First-principles data

* tetragonal FeSb2O6 (space group P42/mnm, #136), (100)-oriented surface, 4.7 Å film: HSE06 net moment 0.4 μB/atom
* tetragonal TlHgCl (space group P4/nmm, #129), (100)-oriented surface, 4.4 Å film: HSE12 ionization energy 6.2 eV
* A15 niobium-germanium, Li_Ge defect, 6.25% Li: HSE06 (remark: doubtful: the average over energy may be far from the value at the Fermi level itself, and can even change the other way) density of states within about 0.4 eV of the Fermi level 0.787 states/eV per atom
* CuBSe2 (space group Pna21), (010) surface, 3.7 Å film: HSE06 mean distance to the nearest neighbour 2.040 Å, distance between the film's outermost nuclei 2.856 Å, shortest distance between two atoms 1.928 Å
* orthorhombic NbTaGe (space group Pnma, #62), (001)-oriented surface, 4.2 Å film: r2SCAN+SOC density of states within about 0.2 eV of the Fermi level 0.517 states/eV per atom
* hexagonal lead selenide (space group P63/mmc, #194), (11-20)-oriented surface, 4.2 Å film: mTASK electron affinity 2.5 eV; vs measured: PbSe (Fm-3m): electron affinity 4.2 eV
* delafossite copper aluminum oxide (space group R-3m, #166): PBEsol+DMFT largest lasting moment of a d shell in the paramagnet 0.006 μB, largest instantaneous moment of a d shell 0.365 μB
* orthorhombic barium zinc oxysulfide (space group Pca21, #29), (100)-oriented surface, 9.4 Å film: vdW-DF3-opt1 ionization energy 4.5 eV